First-principles data

Mg7PbSe6Te2 (space group Amm2) (-2.4% uniaxial strain along [001]) was studied in DFT-PBEsol, where its longest Se–X distance (X = first-shell neighbor) equals 2.601 angstrom and its mean transverse normal strain equals 1.031 %. Within DFT-PBEsol, FeCo2Pd (space group P-6m2, #187) is found to have a calculated energy gap of 0.00 eV.